Compound; System; Method; Remark; Result
H-terminated Si(100)-(2×1) (one H per dimer atom); "band of the skeletal bend at C bonded to two C and O (mixed with the rock of CH3 bonded to C; C-C stretch of CH bonded to two C; the highest in wavenumber of 4 such; 2 modes per cell) at the reacting site after the step Si-H* + Ir(acac)3 → Si-Ir(acac)2* + Hacac, computational cell 1.2 nm² in area"; PBEsol; "not checked against measurements; the product may have lower forms"; surface-normal component of the infrared intensity per cell 0.1 km/mol
nitrogen dangling bond with three Ga neighbours plus an added F atom, near the interface of SiO₂ grown on the polar faces of GaN; 1.1 Å from the SiO₂/N-face GaN(0001̄) interface (interface 2), on the GaN side; HSE06; one site in one model; "total spin magnetization in charge state +2 0.00 Bohr magnetons; d_min of the F atom (bond to N, q = +2) 1.434 angstrom; intrinsic atomic orbital (IAO) partial charge of F in charge state +2 -0.19 e"
amorphous In-Ga-Zn-O (In:Ga:Zn = 3:2:1); "O atom (neighbours Ga at 1.82 Å (which has 4 O), In at 2.13 Å (6 O), In at 2.19 Å (6 O); 3.36 Å from the defect) at an O vacancy (charge +2; the missing O was bonded to 1 In and 2 Ga; nearest metals In at 2.3 Å, Ga at 2.3 Å, Ga at 2.4 Å, In at 2.9 Å and In at 3.4 Å), spectral broadening 1 eV, measured ZnO peak used as the energy calibration standard"; r2SCAN with half a core hole; "not checked against measurements; a learned potential made the glass; includes a lasting rearrangement of the glass"; "O K-edge absorption intensity at the top of peak 1 of 5 (as a cross section) 1.06 Mb; cross section at the 2nd of 5 maxima in the O K-edge NEXAFS 1.10 Mb; O K-edge XAS peak height (absolute cross section, 3rd of 5 peaks) 1.08 Mb; O K-edge absorption cross section at the 4th of 5 peaks 0.56 Mb; O K-edge absorption cross section at the 5th of 5 peaks 0.42 Mb"
B1 SrO with 1 substitutional Mg on the Sr sublattice per 16-formula-unit supercell; fully relaxed; r2SCAN+rVV10; not checked against measurements; energy relative to 0.937 rock-salt SrO + 0.063 rock-salt MgO 100.0 meV per formula unit
O vacancy near the interface of amorphous Al₂O₃ on monolayer MoS₂; distance to interface 2 = 4.8 Å, in a-Al₂O₃, Al coordination number 3; HSE06+D3(BJ); "one site in one model; one charge is only metastable; a lower structure may be missing; this method missed its lab check"; "ε(+2/+1) − E_VBM (monolayer MoS₂) 3.05 eV; (+2/+1) charge transition level relative to the monolayer MoS₂ CBM, measured downward -0.93 eV; (+2/+1) charge transition level above the VBM of amorphous Al₂O₃ 3.97 eV; thermodynamic transition level (+2/+1), energy below the conduction band minimum of amorphous Al₂O₃ 1.47 eV"
gaseous GaH2Br; name: bromodihydridogallium; binary-encounter-Bethe (BEB) theory on Hartree-Fock orbitals with an ωB97M-V threshold; this method missed its lab check; peak total electron-impact ionisation cross-section 7.84 Å²
amorphous In-Ga-O with In:Ga = 1:1; "In atom (with a share of the trapped electrons; neighbours O at 2.04, 2.17, 2.22 and 2.44 Å; nearest metal Ga at 2.79 Å; 1.78 Å from the defect) at an O vacancy with one H 4.3 Å away (charge -1; as H on metal; the missing O was bonded to 1 In and 2 Ga; the metals nearest to the vacant site are Ga at 1.6 Å, Ga at 1.7 Å, In at 1.8 Å, Ga at 2.7 Å and Ga at 4.2 Å)"; r²SCAN; "such values missed their lab check, which had only other elements; a learned potential made the glass; metals trap two of the electrons, and in HSE06 such forms are almost never as stable as charge +1"; "¹¹⁵In quadrupolar coupling constant C_Q 230 MHz; asymmetry parameter of the nuclear quadrupole interaction 0.56"
tetragonal (P42/nmc) Hf0.25Zr0.75O2 with La on 12.5% of the cation sites and compensating vacancies on 3.12% of the O sites; stress-free, one quasi-random Zr21Hf7La4O62 cell; LDA; "not checked against measurements; the tetragonal cell is distorted, and is tetragonal only on average"; mean optical dielectric constant 5.36